DFT results

We ran PBE+D3 on InGaBP₃ [P3m1] (remark: doubtful: it includes the strain energy of another functional's geometry) and found that its ΔE_f is -0.1 eV atom⁻¹.
We ran rSCAN on M'-LuTaO₄ (remark: doubtful: it includes the strain energy of another functional's geometry) and found that its ΔE_f is -3.5 eV atom⁻¹.
When TaWMo₂Si₈ [Cmm2] is calculated with PBE (remark: doubtful: it includes the strain energy of another functional's geometry), the ΔE_f is -0.4 eV atom⁻¹.
We ran r2SCAN on Ga₄Al₂As₃P₃ [P1] and found that its ΔE_f is -0.5 eV atom⁻¹.
We ran PBE on Ga₃As₂Sb [Imm2] and found that its ΔE_f is -0.3 eV atom⁻¹.
When FeB-type TiSi [Pnma] is calculated with r2SCAN (remark: doubtful: it includes the strain energy of another functional's geometry), the ΔE_f is -0.8 eV atom⁻¹. Experiment gives it a formation enthalpy of -159 kJ/mol, or -0.824 eV/atom.
We ran vdW-DF-cx on LaBi2 [Cmce] (remark: doubtful: it includes the strain energy of another functional's geometry) and found that its ΔE_f is -0.7 eV atom⁻¹.
When a sheet of SnPtSe3S is calculated with MACE-MPA-0 (machine-learned potential), the ΔE_f is -0.4 eV atom⁻¹.
When Ba₂LaNbO₆ [C2/m] is calculated with PBEsol, the ΔE_f is -3.1 eV atom⁻¹.
When In₂Ga₅P₇ [R3m] is calculated with PBE+D3(BJ) (remark: doubtful: it includes the strain energy of another functional's geometry), the ΔE_f is -0.3 eV atom⁻¹.
We ran PBE on tetragonal CsAuI₃ perovskite and found that its ΔE_f is -0.9 eV atom⁻¹.
We ran SevenNet-0 (machine-learned potential) on FeNiB₂ [Pmn2₁] and found that its ΔE_f is -0.3 eV atom⁻¹.
We ran PBEsol on Cd₅S₂SeTe₂ [R3m] and found that its ΔE_f is -0.5 eV atom⁻¹.
When CoPdNi₂ [C2/m] is calculated with PBE, the ΔE_f is 0.1 eV atom⁻¹.
When Cd₂MgSe₃ [I4̄m2] is calculated with r2SCAN (remark: doubtful: it includes the strain energy of another functional's geometry), the ΔE_f is -1.0 eV atom⁻¹.
When Hf3ZrO8 [P1] is calculated with PBE, the ΔE_f is -3.5 eV atom⁻¹.
We ran PBE on Ge₃Si₃N₈ [P6̄] and found that its ΔE_f is -0.5 eV atom⁻¹.
We ran MACE-MPA-0 (machine-learned potential) on TiSnO₄ [P2₁/c] and found that its ΔE_f is -2.3 eV atom⁻¹.
When SnGeSi₂O₈ [Immm] is calculated with r2SCAN, the ΔE_f is -2.3 eV atom⁻¹.
When ZrW2N3 [Cmc21] is calculated with PBEsol, the ΔE_f is -0.8 eV atom⁻¹.
We ran PBEsol on LiScTe₂ [R3m] and found that its ΔE_f is -0.9 eV atom⁻¹.
When Mg2Cd3ZnO6 [C2/m] is calculated with PBE, the ΔE_f is -1.6 eV atom⁻¹.
We ran MACE-MPA-0 (machine-learned potential) on Ru₂CoNiSi₈ [C2/m] and found that its ΔE_f is -0.4 eV atom⁻¹.
When TaAsP [C2/m] is calculated with PET-OMat-S (machine-learned potential), the ΔE_f is -0.5 eV atom⁻¹.